RPBE//r²SCAN+rVV10 run on clean Si(001)-(2×1) under −1.5% biaxial strain, reaction Bi (adatom) + Si (top layer) → Bi (top layer) + Si (adatom) (incorporation of an adatom), 2.29 nm² cell (remark: not checked against measurements) finished: incorporation energy (negative if favourable) = 0.04 eV
rev-vdW-DF2 run on AlH(CH3)2 adsorbed on Al-terminated θ-CuAl2(001) precovered with 15.7 Al per nm², 1.46 nm² cell (remark: this method missed its lab check on clean surfaces) finished: adsorption energy (negative if bound) = -1.39 eV, change in adsorption energy from the clean surface (positive if weaker) = 0.15 eV
r²SCAN+rVV10 run on CF3 adsorbed on fluorinated monoclinic HfO2(-111), with 18.3 F per nm², coverage 0.76 per nm², intact (remark: the surface is metastable, as it has a lower form) finished: deformation energy of the surface = 0.02 eV, deformation energy of the adsorbate = 0.01 eV, interaction energy of the deformed adsorbate and surface = -0.35 eV, nonlocal dispersion term of the adsorption energy = -0.20 eV, zero-point energy change on adsorption = 0.02 eV, highest harmonic wavenumber of the adsorbate = 1259 cm-1
ωB97M-V//ωB97X-D3(BJ) run on gaseous Co(CO)4, name: tetracarbonylcobalt finished: Co 3d share of the extra electron's orbital in the relaxed anion = 57 %, C 2p share of the extra electron's orbital in the relaxed anion = 21 %, O 2p share of the extra electron's orbital in the relaxed anion = 13 %, C 2s share of the extra electron's orbital in the relaxed anion = 5 %, root-mean-square radius of the extra electron's orbital in the relaxed anion = 1.5 Å
PBEsol ΔSCF on r²SCAN+rVV10 geometries run on low-cristobalite SiO2 (101) facet carrying trimethylsilyloxy groups at 2.4/nm² and OH at 2.4/nm², surface O atom (bonded to H and Si, and to Al of the adsorbate; 3.4 Å below the adsorbate-free surface's top heavy atom) beside intact adsorbed AlMe2Cl, coverage 0.61 per nm² (remark: its lab check passed, but had no case like this; one of several forms of this termination) finished: core-level O 1s binding energy (from the vacuum level of the adsorbate-free surface, calibrated to one measured line) = 539.03 eV, core-level O 1s binding-energy shift (relative to the substrate's own line) = 1.81 eV
rev-vdW-DF2 run on AlF* + H* → HF* + Al* on Al3Ti(110) (Al termination) (remark: this method missed its lab check; a lower path, on which other bonds change too, may exist) finished: activation barrier from the separately adsorbed reactants = 2.09 eV
ωB97X-D3(BJ) run on CuCl···CH3OH precursor complex on the gas-phase oxidative-addition pathway to CuH(CH3O)Cl, singlet finished: entropy at 298 K and 1 bar relative to the separated reactants = -129.9 J/(mol K), total Hirshfeld charge on the first reactant's atoms = -0.21 e
DD-PBE0 on HSE06 geometries run on 4H-carborundum, Mg-on-Si substitution complexed with a H interstitial defect, 4H polytype, charge +1, spin 1, on the quasi-cubic site of Si, about Cs symmetry, nucleus: Si with 4 C at 1.85 to 1.88 Å, 1.85 Å from the atom with the most spin, mean of 2 alike (remark: the isotropic part lacks core polarization) finished: isotropic ²⁹Si hyperfine coupling a = 11.8 MHz, axial ²⁹Si hyperfine coupling b (A∥ = a + 2b) = 0.22 MHz
harmonic transition-state theory on RPBE//rev-vdW-DF2 run on the reaction NCCN* → CCN* + N* on Ru(0001) finished: log10 of the forward rate constant in s⁻¹ (200 °C) = 8.0, log10 of the forward rate constant in s⁻¹ (300 °C) = 8.9, log10 of the forward rate constant in s⁻¹ (400 °C) = 9.5, log10 of the backward rate constant in s⁻¹ (300 °C, per site at unit coverages) = -3.0
r²SCAN-D4//ωB97X-D3(BJ) run on gas-phase dissociative attachment (e + P(NH2)3 → NH2 + P(NH2)2⁻) (remark: not checked against measurements) finished: thermochemical threshold energy at 0 K = 3.08 eV
RPBE//rev-vdW-DF2 run on *Nb(CH3)3Cl → *Nb(CH3)3 + *Cl on NbSi2(10-12) (Si-terminated) (remark: this method puts whole depositions too far uphill; the surface itself rearranges) finished: reaction energy (each species adsorbed separately) = -0.54 eV
ωB97M-V//ωB97X-D3(BJ) run on gaseous Al(Me-amd), name: (N,N'-dimethylacetamidinato)aluminium (remark: the ion is at best metastable) finished: C 2p share of the extra electron's orbital in the relaxed anion = 36 %, Al 3p share of the extra electron's orbital in the relaxed anion = 30 %, N 2p share of the extra electron's orbital in the relaxed anion = 16 %, H 1s share of the extra electron's orbital in the relaxed anion = 8 %, share of the extra electron's orbital in the relaxed anion that lies outside the free atoms' occupied shells = 6 %, root-mean-square radius of the extra electron's orbital in the relaxed anion = 2.4 Å
PBEsol + non-self-consistent spin-orbit coupling on rescaled r²SCAN geometries run on wolfram in #229, unsupported (110) film with a thickness of 0.67 nm, made, 3 atomic layers, with 7 H atoms/nm² adsorbed in an ordered layer on the top face finished: density of states at the Fermi level (per atom of the conductor) = 0.708 states/(eV atom)
a collision-limit estimate on ωB97M(2)//PBE0-D3(BJ) run on gas-phase reaction Ti(NMe2)(OiPr)3 → Ti(OiPr)3 + NMe2 (remark: not checked against measurements) finished: log10 of an upper bound on the high-pressure rate constant in s⁻¹ (200 °C) = -12.4, log10 of an upper bound on the high-pressure rate constant in s⁻¹ (300 °C) = -6.5, log10 of an upper bound on the high-pressure rate constant in s⁻¹ (400 °C) = -2.4
r²SCAN+rVV10 run on Zn/Hf co-substituted wurtzite AlN with cation-site fractions of 16.7% Zn and 16.7% Hf, (0001) film at -2% biaxial strain, one quasi-random Al32Zn8Hf8N48 cell (remark: not checked against measurements) finished: longitudinal sound speed along c at open circuit = 7.87 km/s
r²SCAN+rVV10 run on α-Al2O3(0001) (hydroxylated, bridging OH: 15.3 nm⁻²), band of the C-H stretch of CH bonded to two C and Hf (the lower in wavenumber of 2 such; one mode per cell) at the reacting site after the step O-H* + Hf(MeCp)2Me(OMe) → O-Hf(MeCp)2(OMe)* + CH4, 1.4 nm² cell (remark: the product may have lower forms) finished: mean length of the stretching bonds = 1.089 Å, Cartesian force constant between the bond's two atoms (along the bond) = 31.0 eV/Å²
r²SCAN run on V_O near the interfaces of a Hf0.5Zr0.5O2/SiO2 bilayer on Si(001), 0.1 Å into the amorphous SiO2 from interface 2, the first interface of SiO2 with Hf0.5Zr0.5O2, total charge +1, reaction: H in the O vacancy → the vacancy + H on a nearby anion (remark: one path at one site in one model; the products have a lower arrangement; only H's modes are counted; not checked against measurements) finished: zero-point correction to the forward barrier (with hydrogen) = -0.078 eV, zero-point correction to the forward barrier (with deuterium) = -0.056 eV, zero-point correction to the reverse barrier (with hydrogen) = -0.133 eV, zero-point correction to the reverse barrier (with deuterium) = -0.094 eV, zero-point correction to the reaction energy (with hydrogen) = 0.054 eV, zero-point correction to the reaction energy (with deuterium) = 0.038 eV
r²SCAN-D4//ωB97X-D3(BJ) run on gas-phase reaction Si(CH3)3(OCH3) + SiH(OSiH3)3 → SiH(CH3)3 + Si(OCH3)(OSiH3)3, second reactant: a molecular model of a hydride; surface modeled: silica (remark: not checked against measurements) finished: activation enthalpy at 298 K (from separated reactants, singlet path) = 96.8 kJ/mol
r²SCAN on r²SCAN+rVV10 geometries run on β-Si3N4(0001) (6.0 NH2/nm², 6.0 NH/nm²), C atom (in C4H12NSi; bonded to 3 H and C; one of 2 alike) of the adsorbed product of the step N-H* + SiH2(NEt2)2 → N-SiH2(NEt2)* + HNEt2, coverage 0.67 per nm² (remark: the product may have lower forms) finished: Bader charge of C (ground state) = 0.00 e, Bader charge of C (with the core hole, counting its charge) = -1.11 e, adsorbate's gain of Bader electrons with the core hole (which overstates the charge transfer) = 0.07
HSE06 on r²SCAN geometries run on cadmium(II) sulfide in #186, I1-type BSF on (0001), under 3% tensile strain along the plane's normal, counting the work against that constant stress (remark: not checked against measurements) finished: fault energy = 4.5 mJ/m²
r²SCAN+rVV10//rev-vdW-DF2 run on HBr adsorbed on Si-terminated hexagonal MoSi2(10-11) (remark: the same calculation in rev-vdW-DF2 missed its lab check on binding energies) finished: harmonic free energy of adsorption at 10 Pa (200 °C) = 0.71 eV, harmonic free energy of adsorption at 10 Pa (300 °C) = 0.91 eV, harmonic free energy of adsorption at 10 Pa (400 °C) = 1.11 eV
ωB97M-V//ωB97X-D3(BJ) run on gaseous IrH2, name: iridium dihydride finished: change in the cation's energy on relaxing from the neutral's geometry = -0.18 eV
r²SCAN+rVV10 run on antipolar orthorhombic (Pbca) HfO2 with Te on 3.12% of the cation sites, stress-free, one quasi-random Hf31TeO64 cell finished: effective coordination number of Te = 5.0, mean bond length of Te = 2.102 Å, effective coordination number of Hf = 6.9, mean bond length of Hf = 2.135 Å, effective coordination number of O = 3.4, mean bond length of O = 2.133 Å
r²SCAN ΔSCF run on amorphous oxide with a metal composition of In:Ga:Zn = 2:3:1, Ga atom (with a share of the trapped electrons; neighbours O at 1.89, 1.93 and 1.98 Å; nearest metal Ga at 2.59 Å; 1.46 Å from the defect) at an O vacancy (charge 0; the missing O was bonded to 1 In and 2 Ga; nearest metals Ga at 1.5 Å, Ga at 1.5 Å, In at 2.3 Å, Ga at 2.7 Å and Ga at 3.5 Å) (remark: not checked against measurements; a learned potential made the glass) finished: core-level Ga 2p binding-energy shift (relative to its element's mean in the defect-free film) = -0.11 eV